{"formula": "aqueous-phase [CeF5(H2O)2]−", "case": "PBPY-7, singlet", "xc": "B3LYP-D4/C-PCM with 12 explicit outer waters", "mean distance from cerium to the coordinated fluorine atoms [Å]": 2.187, "mean cerium–oxygen distance for inner-sphere water ligands [Å]": 2.542, "number of hydrogen bonds accepted from the solute by outer-shell water molecules": 4, "number of hydrogen bonds accepted from outer-sphere water molecules": 8}
{"formula": "aqueous species CeF6²⁻", "case": "octahedral, S = 0", "xc": "B3LYP-D4/C-PCM with 12 explicit outer waters", "mean distance from cerium to the coordinated fluorine atoms [Å]": 2.186, "number of hydrogen bonds accepted from the solute by outer-shell water molecules": 0.00, "number of hydrogen bonds accepted from outer-sphere water molecules": 7}
{"formula": "[CeF(OH)(H2O)6]⁺ cation in water", "case": "dodecahedral, doublet", "xc": "B3LYP-D4/C-PCM with 12 explicit outer waters", "mean distance from cerium to the coordinated fluorine atoms [Å]": 2.326, "average Ce–O distance to the hydroxo ligands [Å]": 2.411, "mean cerium–oxygen distance for inner-sphere water ligands [Å]": 2.643, "number of hydrogen bonds accepted from the solute by outer-shell water molecules": 12, "number of hydrogen bonds accepted from outer-sphere water molecules": 7}